B2GP-PLYP-D3(BJ)//ωB97X-D3(BJ) gives dissociative electron capture by gaseous RuH2F2 to give RuH2F + F⁻ (remark: not checked against measurements; a species has a lower, rearranged form) a 0 K thermochemical threshold energy of 1.51 eV.
ωB97M-V//ωB97X-D3(BJ) gives the gas-phase ion-pair formation e⁻ + PH2(vinyl) → PH2⁻ + C2H3⁺ + e⁻ (remark: not checked against measurements) a 0 K thermochemical threshold energy of 10.70 eV.
r2SCAN-D4//ωB97X-D3(BJ) gives the gas-phase dissociative electron attachment e⁻ + Al(iBu)Cl2 → Al(iBu)Cl + Cl⁻ (remark: not checked against measurements) a 0 K thermochemical threshold energy of 1.44 eV.
CCSD(T)//ωB97X-D3(BJ) gives the gas-phase electron-impact dissociative ionization e + BHBr2 → BBr2⁺ + H + 2e (remark: not checked against measurements) a 0 K thermochemical threshold energy of 11.51 eV.
r2SCAN-D4//ωB97X-D3(BJ) gives the gas-phase dissociative ionization e⁻ + SiHMeCl → SiHCl + CH3⁺ + 2 e⁻ (remark: not checked against measurements) a 0 K thermochemical threshold energy of 12.74 eV.
r2SCAN-D4//ωB97X-D3(BJ) gives the gas-phase dissociative electron attachment e⁻ + GaBr3(SMe2) → GaBr2(SMe2) + Br⁻ (remark: not checked against measurements) a 0 K thermochemical threshold energy of 0.39 eV.
r2SCAN-D4//ωB97X-D3(BJ) gives the H⁻ + InH(NH3)⁺ ion-pair channel of gas-phase InH2(NH3) under electron impact (remark: not checked against measurements) a 0 K thermochemical threshold energy of 7.88 eV.
CCSD(T)//ωB97X-D3(BJ) gives the gas-phase dissociative electron attachment e⁻ + Si(NCO)2 → Si(NCO) + NCO⁻ (remark: not checked against measurements) a 0 K thermochemical threshold energy of 1.17 eV.
r2SCAN-D4//ωB97X-D3(BJ) predicts that dissociative electron attachment to gas-phase SiH3I yielding SiH3⁻ + I (remark: not checked against measurements) has a 0 K thermochemical threshold energy of 1.76 eV.
PBE0-D3(BJ)//ωB97X-D3(BJ) predicts that the gas-phase dissociative electron attachment e⁻ + BCl2(dmp) → BCl2 + dmp⁻ (dmp: 3-dimethylaminopropyl) (remark: not checked against measurements) has a 0 K thermochemical threshold energy of 5.36 eV.
PBE0-D3(BJ)//ωB97X-D3(BJ) predicts that the gas-phase dissociative ionization e⁻ + Ir(Me-amd)(CO)2 → Ir(Me-amd)(CO)⁺ + CO + 2 e⁻ (Me-amd: N,N'-dimethylacetamidinato) (remark: not checked against measurements) has a 0 K thermochemical threshold energy of 9.71 eV.
PBE0-D3(BJ)//ωB97X-D3(BJ) gives the gas-phase ion-pair formation e⁻ + BH3(AsH3) → BH2(AsH3)⁺ + H⁻ + e⁻ (remark: not checked against measurements) a 0 K thermochemical threshold energy of 9.97 eV.
r2SCAN-D4//ωB97X-D3(BJ) predicts that the gas-phase dissociative ionization e⁻ + ZnEt(NEtMe) → Zn(NEtMe) + C2H5⁺ + 2 e⁻ (remark: not checked against measurements) has a 0 K thermochemical threshold energy of 11.05 eV.
PBE0-D3(BJ)//ωB97X-D3(BJ) gives the gas-phase dissociative ionization e⁻ + Ge(OH)(Me-amd) → Ge(Me-amd)⁺ + OH + 2 e⁻ (Me-amd: N,N'-dimethylacetamidinato) (remark: not checked against measurements) a 0 K thermochemical threshold energy of 9.73 eV.
r2SCAN-D4//ωB97X-D3(BJ) gives dissociative electron attachment to gas-phase SiH3(OCH2CF3) yielding SiH2(OCH2CF3)⁻ + H (remark: not checked against measurements) a 0 K thermochemical threshold energy of 2.11 eV.
B2GP-PLYP-D3(BJ)//ωB97X-D3(BJ) predicts that the gas-phase dissociative electron attachment e⁻ + (SiH2O)3 → H5O3Si3 (SMILES O1[SiH]O[SiH2]O[SiH2]1) + H⁻ (parent molecule: cyclotrisiloxane) (remark: not checked against measurements) has a 0 K thermochemical threshold energy of 3.43 eV.
PBE0-D3(BJ)//ωB97X-D3(BJ) gives the gas-phase dissociative ionization e⁻ + AlMe2(OEt) → AlMe2⁺ + OEt + 2 e⁻ (remark: not checked against measurements; a structure keeps a stray imaginary mode) a 0 K thermochemical threshold energy of 10.88 eV.
ωB97M-V//ωB97X-D3(BJ) gives the gas-phase dissociative ionization e⁻ + MoCl4(OEt) → MoCl3(OEt) + Cl⁺ + 2 e⁻ (remark: not checked against measurements) a 0 K thermochemical threshold energy of 15.26 eV.
B2GP-PLYP-D3(BJ)//ωB97X-D3(BJ) predicts that the gas-phase dissociative ionization e⁻ + Zr(NCO)(OMe)3 → Zr(OMe)3 + NCO⁺ + 2 e⁻ (remark: not checked against measurements) has a 0 K thermochemical threshold energy of 17.12 eV.
B2GP-PLYP-D3(BJ)//ωB97X-D3(BJ) gives dissociative electron capture by gaseous CF3CH=CF2 to yield CF3CHCF and F⁻ (parent molecule: 1,1,3,3,3-pentafluoropropene) (remark: not checked against measurements) a 0 K thermochemical threshold energy of 2.06 eV.
PBE0-D3(BJ)//ωB97X-D3(BJ) predicts that the gas-phase dissociative electron attachment e⁻ + WOI → WI⁻ + O (remark: not checked against measurements; a ground state's spin is unsure) has a 0 K thermochemical threshold energy of 5.80 eV.
B2GP-PLYP-D3(BJ)//ωB97X-D3(BJ) gives the gas-phase dissociative ionization e⁻ + InH3(OH2) → InH2(OH2) + H⁺ + 2 e⁻ (remark: not checked against measurements) a 0 K thermochemical threshold energy of 16.61 eV.
PBE0-D3(BJ)//ωB97X-D3(BJ) gives the gas-phase ion-pair formation e⁻ + RuMeF2 → RuMeF⁺ + F⁻ + e⁻ (remark: not checked against measurements) a 0 K thermochemical threshold energy of 9.81 eV.
r2SCAN-D4//ωB97X-D3(BJ) gives the gas-phase dissociative ionization e⁻ + AlEtCl → AlEt + Cl⁺ + 2 e⁻ (remark: not checked against measurements) a 0 K thermochemical threshold energy of 17.03 eV.